[PBE0-D3(BJ)//ωB97X-D3(BJ)] gas-phase protolysis ScCp2Cl + HCl → ScCpCl2 + CpH (remark: the same calculation in ωB97M-V missed its lab check on transition metals' reaction enthalpies): reaction enthalpy at 298 K = 0.2 kJ/mol
[r2SCAN-D4//ωB97X-D3(BJ)] the gas-phase oxidative addition Rh(CH2CHCH2)(CO)2 + HBr → RhH(CH2CHCH2)Br(CO)2 (remark: the same calculation in ωB97M-V missed its lab check on transition metals' reaction enthalpies; the path may end in a higher isomer of the product): reaction enthalpy at 298 K = -51.3 kJ/mol
[r2SCAN-D4//ωB97X-D3(BJ)] gas-phase oxidative addition Pt(acac)2 + CH4 → PtH(acac)2(CH3), acac: acetylacetonate (remark: the same calculation in ωB97M-V missed its lab check on transition metals' reaction enthalpies): reaction enthalpy at 298 K = 43.5 kJ/mol
[r2SCAN-D4//ωB97X-D3(BJ)] the gas-phase reaction Hf(CH3O)(MeCp)2(CH3) + SiH(NH2)3 → HfH(MeCp)2(CH3) + Si(NH2)3(OCH3), second reactant: a molecular model of a hydride on nitride; surface modeled: silicon nitride (remark: not checked against measurements): reaction enthalpy at 298 K = 33.5 kJ/mol
[PW6B95-D3(BJ)//ωB97X-D3(BJ)] protonolysis reaction SiBr(OH)3(g) + H2O(g) → Si(OH)4(g) + HBr(g): reaction enthalpy at 298 K = -21.7 kJ/mol
[PW6B95-D3(BJ)//ωB97X-D3(BJ)] gas-phase ligand exchange TiHCpCl2 + AlH3 → TiH2CpCl + AlH2Cl (remark: not checked against measurements): reaction enthalpy at 298 K = 31.0 kJ/mol
[PBE0-D3(BJ)//ωB97X-D3(BJ)] the gas-phase oxidative addition Ir(EtCp)(CO) + SiH2Cl2 → IrH(SiHCl2)(EtCp)(CO) (remark: the same calculation in ωB97M-V missed its lab check on transition metals' reaction enthalpies; strong spin-orbit coupling is left out): reaction enthalpy at 298 K = -327.7 kJ/mol
[r2SCAN-D4//ωB97X-D3(BJ)] protonolysis reaction TaF3I2(g) + HI(g) → TaF2I3(g) + HF(g) (remark: the same calculation in ωB97M-V missed its lab check on transition metals' reaction enthalpies): reaction enthalpy at 298 K = 44.7 kJ/mol
[PBE0-D3(BJ)//ωB97X-D3(BJ)] gas-phase protolysis TaH3Cp2 + PH3 → TaH2(PH2)Cp2 + H2 (remark: the same calculation in ωB97M-V missed its lab check on transition metals' reaction enthalpies): reaction enthalpy at 298 K = -23.8 kJ/mol
[CCSD(T)//ωB97X-D3(BJ)] the gas-phase ligand exchange Ga(CH3)F2 + Al(CH3)3 → Ga(CH3)2F + Al(CH3)2F (remark: not checked against measurements): reaction enthalpy at 298 K = -104.4 kJ/mol
[CCSD(T)//ωB97X-D3(BJ)] protonolysis reaction GeH4(g) + CH3C(O)OH(g) → GeH3OC(CH3)(O)(g) + H2(g): reaction enthalpy at 298 K = -25.1 kJ/mol
[r2SCAN-D4//ωB97X-D3(BJ)] the gas-phase insertion Ti(CH3)Cl3 + SiCl2 → Ti(SiCl3)(CH3)Cl2 (remark: the same calculation in ωB97M-V missed its lab check on transition metals' reaction enthalpies): reaction enthalpy at 298 K = -59.2 kJ/mol